Computed values

r2SCAN+rVV10 predicts that Br adsorbed on clean InP(110), coverage 5.4 nm⁻² (1.47 nm² supercell) (remark: a rebuilt layer, which a real surface needn't reach; from a provisional projection) has a mean ICOHP of the intact back bonds to P before the modification (lifted surface In bonded to 2 Br of the added atoms) of -5.07 eV and a mean ICOHP of the intact back bonds to P after the modification (lifted surface In bonded to 2 Br of the added atoms) of -3.33 eV.